First-principles data

Q: What does r2SCAN+rVV10 give for a surface Y atom (bonded to 5 O, and to Cl of the adsorbate; 1.5 Å below the adsorbate-free surface's top heavy atom) beside reacted SiMe3Cl (split into C3H9Si (on O) and Cl (on Y)) on surface-fluorinated bixbyite Y₂O₃(111) (3.1 F_br/nm²) (coverage 0.52 per nm²) (remark: other products may be lower)?
A: The Y-O bond length (min) is 2.25 Å, the longest Y–O bond length is 2.31 Å and the yttrium–chlorine bond distance to the adsorbate is 2.71 Å.